First-principles data

We ran PBEsol on Be2SnSiAs4 [I-4] (-0.8% isotropic strain within the (110) plane) and found that its lowest optical-branch frequency at the BZ center (negative for an imaginary mode) is 89.18 cm^-1.

When LaRu2P2 [I4/mmm] is calculated with HSE06, the atomic volume is 17.3 Å³/atom.

When Mg3NbIr4 [P4/mmm] is calculated with rev-vdW-DF2 (remark: doubtful: it includes the strain energy of another functional's geometry), the formation enthalpy is -0.41 eV/atom.

We ran PBEsol on Ca2Zn4Al3Ga [C222] and found that its ρ is 4.402 g/cm³, its mean nearest-neighbour (NN) spacing is 2.629 Å, its unit cell dimension a is 5.750 Å, its unit-cell parameter b is 11.23 Å, its c-axis lattice parameter is 5.750 Å and its avg. distance from Al to its 8 NNs is 2.729 Å.